HSE06 gives O-site C in HfO2 (hafnium oxide) in Pca2_1 (charge -1, spin 1/2, on the O site with 4 Hf at a mean 2.18 Å, about C1 symmetry, nucleus: O with 4 Hf at 2.12 to 2.26 Å, 2.53 Å from the atom with the most spin) (remark: the electron may be partly the host's own) a ¹⁷O hyperfine coupling (A_xx + A_yy + A_zz)/3 of -33.5 MHz, a uniaxial hyperfine constant b of the oxygen-17 nucleus (A∥ = a + 2b) of -10.3 MHz, a ¹⁷O quadrupole coupling constant of -1.11 MHz, a η_EFG of 0.87, a Voronoi spin population of the atom of 0.066 electrons and a N_s↑ − N_s↓ in the atom's PAW sphere of 0.004 electrons.
binary-encounter-Bethe (BEB) theory on Hartree-Fock orbitals with an ωB97M-V threshold predicts that gaseous HfCl2(NEt2) (name: dichloro(diethylamido)hafnium) (remark: not checked against measurements; Hartree-Fock's electronic state may differ from DFT's) has an electron-impact TICS at 50 eV of 21.4 Å², an electron-impact TICS at 70 eV of 22.7 Å², an electron-impact TICS at 100 eV of 22.0 Å², an electron-impact TICS at 200 eV of 17.4 Å², an electron-impact TICS at 500 eV of 10.1 Å² and an electron-impact TICS at 1000 eV of 6.12 Å².
optB88-vdW//rev-vdW-DF2 gives H–H bond breaking (H2* → 2 H*) on Rh(111) at an acac precoverage of 1.3 per nm² (1.57 nm² cell, acac: acetylacetonate) (remark: not checked against measurements; it may split as it lands) an energy change of the surface reaction, each species adsorbed on its own of -0.52 eV.
r2SCAN+rVV10 gives the etch step Cl2(g) → 2 Cl (each on 2 Ru) (Cl2 breaking its Cl-Cl bond) on adsorbate-free Ru(10-10) (0.92 nm² supercell) (remark: not checked against measurements; its electronic state is in doubt; r2SCAN+rVV10's magnetism here may be an artefact) a reaction energy relative to the separated reactants of -5.72 eV.